Calculated properties

compound, space group, functional, avg. distance from Sr to its 22 NNs [Å]
BaP4Ru4Sr, Cmmm, r2SCAN, 3.639
BaFe4P4Sr, Cmmm, PBEsol, 3.489